Computed values

crystal	case	method	Pt–OH distance [Å]
[Pt(OH)4]2- in aqueous media	square planar, singlet	B3LYP-D4/C-PCM with no outer waters	2.050